DFT results

GeCl (R-3m)
functional: harmonic phonons in HSE06+D3 (as a correction to r²SCAN+rVV10's)
remark: relaxed again to a c axis 8% shorter than its try's
lowest ω_opt(Γ) from HSE06 (< 0 if imaginary): 44 cm⁻¹
mean phonon wavenumber at the HSE06 level: 180 cm⁻¹
maximum phonon frequency (HSE06): 449 cm⁻¹
ZPE (HSE06): 33.5 meV per atom

Ti2SnO6 (P42/mnm), element: Ti
functional: harmonic phonons in HSE06 (as a correction to r²SCAN's)
lowest ω_opt(Γ) from HSE06 (< 0 if imaginary): -65 cm⁻¹
HSE06 hybrid-functional frequency of the top Gamma-point mode excluding the LO shift: 810 cm⁻¹
lowest phonon frequency at cell-doubling wavevectors (HSE06, negative if imaginary): -68 cm⁻¹
HSE06 most negative phonon frequency (0 if no imaginary modes): -68 cm⁻¹
maximum phonon frequency (HSE06): 814 cm⁻¹